Simulation summary

## GaN, substitutional Mn on the Ga site next to substitutional Ca on the Ga site, charge 0, spin 3/2, about Cs symmetry, nucleus: Ga with 4 N at 1.92 to 1.97 Å, 3.23 Å from the atom with the most spin, mean of 2 alike
DFT-HSE06 results
remark: the isotropic part lacks core polarization
⁶⁹Ga isotropic hyperfine coupling: 29.3 MHz
Ga-69 dipolar hyperfine constant A$_{dip}$ (A∥ = A$_{iso}$ + 2A_dip): 1.87 MHz